When Ti4V2CN [P-3m1] is calculated with PBEsol+SOC, the density of states within about 0.2 eV of the Fermi level is 1.168 states/eV per atom.
We ran DFT (PBE) on HfTi2N3 [P21/m] and found that its bulk modulus is 259 GPa.
When BiSbI6 [R3] is calculated with PET-MAD-S 1.6+D3(BJ) (machine-learned potential), the energy of formation is -0.73 eV/atom.
We ran DFT (PBEsol) on Zr3TiSe8 [Pmm2] and found that its volume is 25.7 Å³/atom.
When barium hydride iodide [P4/nmm] is calculated with DFT (PBE), the mean electronic relative permittivity is 4.854, the long-wavelength refractive index (mean over directions) is 2.203 and the birefringence (extraordinary less ordinary index) is 0.009.
We ran PBE0 on BaSrZrTiO6 [Pmmm] and found that its calculated band gap is 4.49 eV.
We ran WC on WMoO6 [P21] (+2.4% (001) biaxial strain, out-of-plane dimension fixed) and found that its energy relative to the unstrained cell is 6.291 meV/atom and its mean in-plane stress, positive in tension is 2.398 GPa.
When HgZnSSe [R3m] (+2% uniaxial strain along [0001], other dimensions held) is calculated with DFT (r2SCAN), the calculated smallest direct gap is 0.645 eV.